DFT results

[r²SCAN-D4//ωB97X-D3(BJ)] gas-phase dissociative electron attachment e⁻ + W(NtBu)2(NMe2)2 → W(NtBu)2(NMe2)⁻ + NMe2 (remark: not checked against measurements): thermochemical threshold E_th(0 K) = 2.45 eV
[DD-PBE0 on r²SCAN+rVV10 geometries] anatase-type TiO2 with 1 Be on the Ti sublattice and 1 Be in interstitial positions per 8 formula units, minimum-energy configuration among those examined, symmetry P1, at zero applied stress (remark: not checked against measurements): calculated bandgap energy = 3.48 eV
[ωB97X-D3(BJ)] gaseous SiCl2(NEtMe)⁻, singlet, anion of: dichloro(ethylmethylamido)silicon: Si partial atomic charge (Hirshfeld) = -0.01 e, lowest Cl Hirshfeld atomic charge = -0.35 e, maximum Hirshfeld partial charge among the Cl atoms = -0.32 e, Hirshfeld charge on the NEtMe ligand = -0.33 e
[RPBE] CaF2-type CoSi2, vacancy-mediated Zn diffusion on the Co sublattice, path: the lowest for long-range travel (remark: not checked against measurements): ΔP_min, lowest principal value of the transition-state elastic dipole tensor less the orientational average of the ground-state one (P > 0 for expansion) = 4.6 eV, ΔP_2 (ΔP_1 ≤ ΔP_2 ≤ ΔP_3), principal values of the saddle-point elastic dipole minus the orientation-averaged ground-state dipole, positive = expansive = 7.1 eV, highest principal value of the activation elastic dipole tensor (saddle point minus orientation-averaged ground state, positive for expansion) = 10.4 eV
[r²SCAN+rVV10] hydroxylated monoclinic HfO2(-111), with 2.3 terminal OH and 2.3 bridging OH per nm², band of the bend of OH bonded to two Hf (the highest in wavenumber of 5 such; one mode per cell) at the reacting site after the step O-H* + HfCl4 → O-HfCl3* + HCl, 1.3 nm² cell (remark: not checked against measurements; the product may have lower forms): infrared band strength per cell for out-of-plane polarisation = 0.9 km/mol
[DFT (r2SCAN)] fluorite-type NiSi2, substitutional Ti on the Ni site (Ti_Ni) (remark: not checked against measurements): diagonal component of the isotropic elastic dipole tensor, P_11 = P_22 = P_33 (positive for lattice expansion) = 13.3 eV
[r²SCAN+rVV10] 3-atom Pt cluster on clean W2N(001) in the tetragonal β-Mo2N structure type, lowest-energy structure found, unreacted with the surface (remark: this method missed its lab check; a much lower form may have been missed; rests on an intact structure that is metastable against reacting with the surface; the slab's magnetism may be an artefact; the surface is metastable, as it has a lower form; the flat form isn't level): binding energy per atom relative to isolated adatoms (positive = bound) = -0.28 eV, energy cost of splitting off one atom as an isolated adatom = 0.50 eV, energy per metal atom referenced to the bulk phase of the metal = -0.20 eV, cluster binding energy per atom with respect to atoms in vacuum (> 0 if bound) = 6.31 eV
[harmonic transition-state theory on r²SCAN+rVV10//rev-vdW-DF2] Si3H8* decomposition to SiH3SiH2* + SiH3* on an Si-terminated IrSi(011) slab with axes labelled so that b < a < c (remark: the same calculation in rev-vdW-DF2 missed its lab check on barriers; an adsorbate has partly split; it probably has a faster way to split; only an estimate, as no saddle converged): base-10 logarithm of the per-site reverse rate constant in s⁻¹ at 300 °C and unit coverages = -15.0